First-principles data

At the DFT-r2SCAN level, the (010) surface of NaNd2OsO6 (P21/c) (ending in O over O and Nd, from the bulk band edges) (remark: 4f levels left out) shows an electron affinity of 3.52 eV.